PBEsol on r²SCAN geometries predicts that In on Mo's site in amorphous MoN (mean over sites) (remark: not checked against measurements; a learned potential made the glass; some hops end in hardly any well; only 2 sites gave a value; sites were chosen for an easy hop of the host's atom) has a ΔEa vs Mo self-diffusion, vacancy hop (barrier difference − binding) of -2.18 eV.